Simulation summary

With r2SCAN meta-GGA, we obtain for RuOs3P2O10 (C2/m) a mean distance from Os to its 6 nearest neighbours of 2.100 Å and a mean distance from Ru to its 6 nearest neighbours of 2.107 Å.
With r2SCAN meta-GGA, we obtain for monoclinic RuOs3Te4Se4 (C2/m) a mean distance from Os to its 6 nearest neighbours of 2.568 Å and a mean distance from Ru to its 6 nearest neighbours of 2.562 Å.